monoclinic MgCuZn2O4 (Cm) by DFT (PBE) → mean distance from the Cu site to its 4 nearest neighbours 2.003 Å